{"compound": "adlayer of RuCp on Ru(10-15)", "system": "A = 1.35 nm²", "method": "rev-vdW-DF2", "remark": "a forced packing, past saturation", "work function Φ at 5.2 nm⁻² [eV]": 4.04, "mean Bader charge per adsorbate at 5.2 per nm² [e]": -0.10}
{"compound": "reaction 29/4 Ni2Si(s) + NiCp(NO)(g) → 1/2 Ni31Si12(s) + 1/4 Si3N4(s) + 1/2 SiO2(s) + 15/4 C(s) + 5/4 CH4(g)", "method": "r²SCAN+rVV10//rev-vdW-DF2", "remark": "this method missed its lab check, putting depositions too far uphill", "reaction energy from total electronic energies [eV]": -7.96, "Δ_rG at 200 °C, p_i = 1 bar for every gas [eV]": -7.74, "Δ_rG at 300 °C, p_i = 1 bar for every gas [eV]": -7.69, "Δ_rG at 400 °C, p_i = 1 bar for every gas [eV]": -7.63}
{"compound": "bare cobalt(0001)", "system": "inhibitor layer of ethanol (bound by EtOH → C2H5O* + ½ H2), A = 1.47 nm², θ = 0.7 molecules nm⁻²", "method": "r²SCAN+rVV10", "surface work function [eV]": 4.60}
{"compound": "gaseous GeH2(NCMe)", "system": "name: (acetonitrile)dihydridogermanium", "method": "ωB97M-V//ωB97X-D3(BJ)", "remark": "not checked against measurements", "vertical IE [eV]": 7.68, "adiabatic ionization energy [eV]": 7.10, "adiabatic EA with the anion optimized to a complex of weakly interacting fragments [eV]": 0.86, "vertical electron detachment energy of the weakly bound anionic fragment complex [eV]": 1.49}
{"compound": "amorphous In-Ga-Zn-O (In:Ga:Zn = 2:2:1)", "system": "O atom (bonded to 3 In and 1 Zn at 2.12 to 2.25 Å), non-defective cell, melt-quench realization 8", "method": "LAK on r²SCAN geometries", "remark": "such values missed their lab check; a learned potential made the glass", "¹⁷O quadrupole coupling C_Q (eQV_zz/h) [MHz]": 2.27}
{"compound": "isolated slab with 8 metal-atom layers built from bulk ferroelectric Pca21 ZrO2 in the (011) orientation", "system": "polar axis c, with 1 × (O²⁻ added on the positive face and O²⁻ taken off on the negative face) per 38 Å² cell", "method": "r²SCAN+rVV10", "remark": "not checked against measurements; includes the effect of the field from its faces' net charge; it may have no barrier to the lower form; only metastable", "surface excess energy per unit area relative to the parent crystal, averaged over both sides [J m⁻²]": 1.927, "E_rel (reference: bulk monoclinic P21/c) [meV per cation]": 603.5, "ΔE above the lowest-energy configuration found for the same film [meV per cation]": 53}
{"compound": "cleavage of the Ge–Si bond by HF in water for the Ge(SiH3)F2-SiH3 cluster model of SiGe", "system": "3 additional explicit water molecules, 1 M etchant, direct pathway without adduct formation", "method": "PBE0-D3(BJ)/SMD//B3LYP-D4", "remark": "this method missed its lab check; the change with temperature is unreliable; ωB97M-V's barriers for Ge and SiGe are far above those from measured etch rates", "base-10 logarithm of the per-bond Eyring rate in s⁻¹ at 80 °C and an etchant concentration of 1 mol L⁻¹": -12.8}
{"compound": "MoO2I2 on B-precovered Mo(110) (23.2 B/nm²)", "system": "A = 1.12 nm²", "method": "RPBE//rev-vdW-DF2", "remark": "the same calculation in rev-vdW-DF2 missed its lab check on clean surfaces; it may split as it lands; it binds differently on the clean surface", "ΔE_ads relative to the clean surface (positive = weaker adsorption) [eV]": 3.57}
{"compound": "C49 zirconium disilicide", "method": "HSE06 hybrid DFT", "remark": "not checked against measurements", "G/A (ballistic) across (111) [×10¹⁵ S/m²]": 0.341, "⟨G/A⟩ in the ballistic limit, averaged over all plane normals [×10¹⁵ S/m²]": 0.310}
{"compound": "silicon", "space_group": "Fd-3m, no. 227", "system": "Mg on Si's site at the 30° Shockley partial, Burgers vector 1/6⟨112⟩, line along ⟨110⟩, glide plane (111), core structure: glide set, with its core atoms paired along the line, one defect per 15.4 Å of line", "method": "r2SCAN meta-GGA", "remark": "not checked against measurements", "core-site defect level (0/-1) above bulk E_v [eV]": 0.44, "charge transition level ε(+1/0) in the bulk, relative to the VBM [eV]": 0.08, "charge transition level ε(0/-1) in the bulk, relative to the VBM [eV]": 0.28, "charge transition level ε(-1/-2) in the bulk, relative to the VBM [eV]": 0.60}
{"compound": "an O vacancy with added H near the interface of amorphous SiO2 on amorphous InGaZnO4 (model 2)", "system": "0.5 Å into the amorphous InGaZnO4 from interface 1", "method": "HISS", "remark": "one site in one model; includes a wider rearrangement of the stack; not checked against measurements", "binding energy of H relative to a free H atom (positive if bound), charge state +1 before and after binding [eV]": 3.38, "E_b(H) at E_F = E_C of a-InGaZnO4 (vs. free H atom, E_b > 0 means bound) [eV]": 2.93}
{"compound": "organosilicate glass (SiCOH) with one methyl group to three Si (modelled as Si30C10O55H30)", "system": "reaction Si-CH3 + HCl → Si-Cl + CH4 of one molecule with one Si-CH3 bond, at one 1.84 Å bond picked for a low transition state, with the attacked Si bonded to 3 O and 1 C, and the leaving C to 3 H and 1 Si at angles of 110°, 111° and 112° to the bond", "method": "r²SCAN+rVV10", "remark": "the glass is a bond-switching model", "ΔE_ZPE (free gas + empty glass → pre-reactive complex) [eV]": 0.05, "zero-point energy correction to the transition-state energy relative to the free gas and the empty glass [eV]": 0.05, "ΔZPE of reaction (free gas + empty glass → reacted glass + gas-phase by-product) [eV]": 0.08}
{"compound": "IGZO", "space_group": "P2/m, no. 10", "system": "P on the O site, row-wise ordering of Ga and Zn, pseudo-Cs defect with charge q = 0 and electron spin S = 1/2, O lattice site with a coordination shell of 2 Ga and 2 Zn at ⟨d⟩ = 2.03 Å", "method": "HSE06 hybrid DFT", "remark": "this charge is never the stable one", "net unpaired spin on all gallium atoms combined [electrons]": 0.01, "net unpaired spin on all indium atoms combined [electrons]": 0.00, "net unpaired spin on all oxygen atoms combined [electrons]": 0.31, "net unpaired spin on all phosphorus atoms combined [electrons]": 0.58, "net unpaired spin on all zinc atoms combined [electrons]": 0.10}
{"compound": "gaseous TeH(SiH3)", "system": "name: hydrido(silyl)tellurium", "method": "binary-encounter-Bethe (BEB) theory on Hartree-Fock orbitals with an ωB97M-V threshold", "remark": "not checked against measurements", "total electron-impact ionization cross section at 10 eV [Å²]": 0.416, "total electron-impact ionization cross section at 12 eV [Å²]": 1.23, "total electron-impact ionization cross section at 15 eV [Å²]": 2.89, "total electron-impact ionization cross section at 20 eV [Å²]": 5.51, "total electron-impact ionization cross section at 30 eV [Å²]": 8.58, "total electron-impact ionization cross section at 50 eV [Å²]": 10.2}
{"compound": "wurtzite AlN:Hf with 18.8% cation-site substitution and 6.25% of cation sites vacant for charge compensation", "system": "σ = 0, single SQS configuration, Al36Hf9N48", "method": "HSE06 hybrid DFT", "static dielectric constant perpendicular to c at fixed strain": 8.86, "static dielectric constant along c at fixed strain": 15.37}
{"compound": "Zn-substituted rutile TiO2 (8-f.u. supercell, 1 Zn_Ti, 1 oxygen vacancy)", "system": "lowest-energy configuration in the search, zero-stress geometry, symmetry Cm", "method": "r²SCAN+rVV10", "remark": "not checked against measurements", "mean bond distance around Zn [Å]": 1.997, "minimum first-shell bond length R_min of Zn [Å]": 1.979, "effective number of neighbours coordinating zinc": 5, "maximum displacement d_max of Zn from its ideal site [Å]": 0.14, "mean bond distance around Ti [Å]": 1.931, "minimum first-shell bond length R_min of Ti [Å]": 1.745}
{"compound": "the coincidence interface of Cu(111) with β-Si3N4(0001)", "system": "matched at 9:1 surface cells, rotated by 0°, Si3N4 strained by -0.3% and -0.3%", "method": "r2SCAN meta-GGA", "remark": "this method missed its lab check; an idealized interface", "W_ad [J m⁻²]": 2.17, "separation energy of the interface, with interfacial atoms staying on their original sides [J m⁻²]": 2.74}
{"compound": "low quartz (silicon dioxide)", "system": "K in an interstitial position, charge +1, atom: Si with 4 O at 1.59 to 1.64 Å, 3.0 Å from the defect", "method": "r²SCAN ΔSCF", "remark": "such values missed their lab check; the frozen core may make Si's shifts 10 to 20% too large", "ΔE_B(Si 2p) relative to the perfect crystal [eV]": 1.14, "initial-state component of the silicon 2p XPS chemical shift, referenced to the defect-free host [eV]": 1.18, "screening contribution to the Si 2p binding-energy shift with respect to the pristine crystal [eV]": -0.04}
{"compound": "wurtzite Al0.75Sc0.25N alloyed with In at 4.17% of the cation sites", "system": "σ = 0, single SQS configuration, Al34Sc12In2N48", "method": "DFT (PBEsol)", "remark": "the same calculation in r2SCAN+rVV10 missed its lab check", "high-frequency dielectric constant perpendicular to the c axis": 5.30, "ε_zz^∞ (z ∥ c)": 5.58}
{"compound": "Na adatom on a free-standing 1H-MoTe2 monolayer with a V_Te2 column vacancy (top and bottom Te of the same column missing)", "system": "TS for passing through the sheet", "method": "r²SCAN+rVV10", "absolute out-of-plane displacement from the sheet mid-plane [Å]": 0.00, "QTAIM charge of Na [e]": 0.78, "Hirshfeld-partitioned spin magnetization on Na [μ_B]": 0.01, "net spin moment [μ_B]": 1, "d_min(Na–Mo) [Å]": 2.75, "d_min(Na–Te) [Å]": 3.22}
{"compound": "isolated Ni⁰–Ba⁰ atom pair", "system": "lowest-energy state found, with respect to the isolated atoms", "method": "scalar-relativistic CCSD(T)", "remark": "not checked against measurements", "interaction energy at a separation of 1 Å [eV]": 150.2, "interaction energy at a separation of 1.1 Å [eV]": 91.30, "interaction energy at a separation of 1.2 Å [eV]": 56.16, "interaction energy at a separation of 1.3 Å [eV]": 34.51, "interaction energy at a separation of 1.4 Å [eV]": 20.82, "interaction energy at a separation of 1.5 Å [eV]": 12.08}
{"compound": "an isolated pair of neutral La and Hg atoms", "system": "lowest electronic state found, relative to the separate atoms", "method": "scalar-relativistic MP2", "remark": "not checked against measurements", "interaction energy at a separation of 0.45 Å [eV]": 6594.1, "interaction energy at a separation of 0.5 Å [eV]": 4782.3, "interaction energy at a separation of 0.6 Å [eV]": 2647.6, "interaction energy at a separation of 0.7 Å [eV]": 1529.7, "interaction energy at a separation of 0.8 Å [eV]": 928.8, "interaction energy at a separation of 0.9 Å [eV]": 577.7}
{"compound": "hydroxyl-terminated α-Al2O3(0001) at a bridging OH coverage of 15.3 nm⁻²", "system": "surface O atom (bonded to 2 Al, and to Al of the adsorbate; level with the adsorbate-free surface's top heavy atom) beside the adsorbed product of the step O-H* + AlCl3 → O-AlCl2* + HCl, surface coverage 0.73 nm⁻²", "method": "HSE06 ΔSCF on r²SCAN+rVV10 geometries", "remark": "its lab check passed, but had no case like this; the product may have lower forms", "O 1s XPS peak position on a binding-energy scale zeroed at the adsorbate-free surface's vacuum level and calibrated with one measured line [eV]": 534.03, "ΔBE(O 1s) vs. the substrate peak [eV]": -0.13}
{"compound": "the reaction (EtCp)* + O* → cyclo[C(CHCH3)CHCHCHCH]* + OH* on Rh(211)", "method": "RPBE//rev-vdW-DF2", "remark": "not checked against measurements", "energy of reaction with all species adsorbed separately [eV]": -0.16}